Calculated properties

r2SCAN+rVV10 run on F-covered amorphous HfO2 (6.7 F atoms/nm²), ligand transfer F* + SiCl(CH3)3 → Cl* + SiF(CH3)3, which hands Cl to a top Hf atom (originally bonded to 5 F and 1 O), 1.19 nm² cell (remark: one patch of a glass that a learned potential made; the surface is metastable, as it has a lower form) finished: interatomic Cl-Hf distance in the activated complex (bond made by the reaction) = 2.56 Å, interatomic Si-F distance in the activated complex (bond made by the reaction) = 1.93 Å, silicon-chlorine distance in the transition-state geometry, for the bond that breaks = 2.53 Å, fluorine-hafnium distance in the transition-state geometry, for the bond that breaks = 2.06 Å, lower bound on the imaginary-mode wavenumber of the transition state = 120 cm-1